ScCoBC (Pmm2), 3 + 3 superlattice | DFT-PBEsol | mean nearest-neighbour distance of B 1.624 Å